DFT results

Crystal	Space group	Case	Functional	Result
RbPaF$_{6}$	#67	-	r²SCAN	ρ 4.96 g/cm3; ΔE vs. competing phases -37 meV per atom; cohesion energy 5.45 eV atom⁻¹
KFeO2	P3121	transition: Néel	r²SCAN+U fit to orders	Weiss temperature θ from a fit to spin-configuration energies -1443 K; magnon bandwidth W from a fit to the energies of magnetic configurations 139 meV; spin-wave velocity (total-energy mapping) 46.0 km/s